- La2Ir2Ga3Sb3 (space group Cm), +2% biaxial strain in the (001) plane, other dimensions held: GGA-PBE mean distance to the closest neighbouring atom 2.684 Å, shortest Ir nearest-neighbour distance 2.456 Å, distance from iridium to the furthest atom in its first coordination sphere 2.628 Å